First-principles data

Formula	Symmetry	Theory	Result
CsTlZn₂Sb₂	P-3m1, no. 164	r2SCAN meta-GGA	formation energy -0.3 eV/atom
MgY₂SnO₆	P-6m2, no. 187	MACE-MPA-0 (machine-learned potential)	elastic constant C44 68.28 GPa; Poisson's ratio (Hill average) 0.329; longitudinal speed of sound in a polycrystal 6.520 km/s; transverse speed of sound in a polycrystal 3.289 km/s; elastic Debye temperature 457.4 K